Calculated properties

Formula, Symmetry, Case, Theory, Remark, Result
molybdenum mononitride, P6_3/mmc, dilute In dopant, DFT-r2SCAN, it replaces Mo; with a chemical potential of 0.0 eV for the replaced atom, heat of solution from its element 2.87 eV
ordered Hf0.5Zr0.5O2, Pc, "Sc incorporated on the Hf sublattice adjacent to Ti incorporated on the Hf sublattice, ordered alloy", DFT-r2SCAN, the host may rearrange around Sc_Hf–Ti_Hf(+1), binding energy (positive if they attract) (Sc_Hf(0) + Ti_Hf(+1) → Sc_Hf–Ti_Hf(+1)) 0.05 eV
K2GeAs2, Ibam, "interstitial H, growth conditions most conducive to defect formation", r²SCAN+rVV10 with HSE06 band edges, -, formation energy with Fermi level at valence band top (charge +1) 0.63 eV
Co2VGa, Fm-3m, "neutral vanadium vacancy, μ_V at the V-rich limit", DFT-r2SCAN, ends as Co on V's site beside a vacancy of Co, defect formation energy 2.50 eV
Ca5Si2N6, C2/m, native Ca interstitial, r²SCAN with HSE06 band edges, further charges may be stable, unpaired electrons (charge +2) 0.00; unpaired electrons (charge +1) 1
o-hafnium oxide, Pca2_1, Al incorporated on the Hf sublattice adjacent to Ti incorporated on the Hf sublattice, DFT-HSE06, Al_Hf–Ti_Hf(-8) may not be converged; some electrons of Al_Hf–Ti_Hf(-8) may be the host's own, net spin moment (charge -8) 1 μB
CaPtO3, Cmcm, "(001) slab, CaO termination above O, from the bulk band edges", DFT-r2SCAN, -, electron affinity 2.35 eV
double perovskite strontium copper tungstate, -, "(112) slab, half a layer of O termination above O, from the bulk band edges", DFT-HSE06, -, electron affinity 3.47 eV
TbPt2Si, Pnma, "(101) slab, Tb termination above Tb and Pt2Si", DFT-r2SCAN, -, outer atoms move out from slab middle (Tb) -0.14 Å
B2SeS2, I4_1md, "(100) slab, B (out of BS) termination above S (out of BS) and B2Se2S2, from the bulk band edges", DFT-r2SCAN, -, electron affinity 3.70 eV
magnesium oxide, -, interstitial Co, DD-RSH-CAM, further charges may be stable, transition level above valence band (0/-1) 8.41 eV; transition level below conduction band (0/-1) 0.16 eV
Na2Cu4S3, C2/m, "Ni incorporated on the Cu sublattice, Wyckoff position 4i (0.47, 0, 0.87)", r²SCAN with HSE06 band edges, further charges may be stable, unpaired electrons (charge 0) 1